When PtNiGeSi in P4mm is calculated with PET-OMat-S (machine-learned potential), the bulk modulus B is 149 GPa. We ran DFT-LDA on simple cubic Sn and found that its bulk modulus B is 57 GPa. When Sn (I41/amd) is measured, the bulk modulus is 54.2 GPa (isothermal).